First-principles data

Within r²SCAN with HSE06 band edges, a film of ScNi₂Ga on Si(100) (remark: this method failed its lab check) is found to have a Schottky barrier height for electrons of 0.25 eV and a Schottky barrier height for holes of 0.87 eV.

VP(10-10)/InAs(100) was studied in r²SCAN+rVV10 with HSE06 band edges (remark: this method failed a lab check: a barrier's change between two metals on one substrate), where its Schottky barrier height for electrons equals -0.47 eV and its Schottky barrier height for holes equals 0.76 eV.

Within r²SCAN with HSE06 band edges, a film of Nb₂AlC on Si(100) (remark: this method failed its lab check) is found to have a Schottky barrier height for electrons of 0.38 eV and a Schottky barrier height for holes of 0.74 eV.

Within r2SCAN meta-GGA, Zr_Co at the 7-fold CoSi₂(001)/Si(001) interface (1.69·10¹⁴ at./cm²) (remark: another sort of site lies lower; a lone dopant may differ; an idealized interface; this method failed its lab check) is found to have an electron barrier height of 0.21 eV and a valence-band Schottky barrier of 0.56 eV.

Within r²SCAN with HSE06 band edges, a film of Cr₃Ge on GaSb(100) (remark: this method failed its lab check) is found to have a Schottky barrier height for electrons of 0.57 eV and a Schottky barrier height for holes of -0.04 eV.

Within r²SCAN+rVV10 with HSE06 band edges, P4/nmm ZrSiSe(001) on I4/mmm La2O2Te(102) (remark: this method failed a lab check: a barrier's change between two metals on one substrate) is found to have a Schottky barrier height for electrons of 2.59 eV and a Schottky barrier height for holes of 0.03 eV.

NiTe₂(0001)/BAs(110) was studied in r²SCAN+rVV10 with HSE06 band edges (remark: this method failed a lab check: a barrier's change between two metals on one substrate), where its Schottky barrier height for electrons equals 1.31 eV and its Schottky barrier height for holes equals 0.44 eV.

a film of YB₁₂ on Si(100) was studied in r²SCAN with HSE06 band edges (remark: this method failed its lab check), where its Schottky barrier height for electrons equals 0.34 eV and its Schottky barrier height for holes equals 0.78 eV.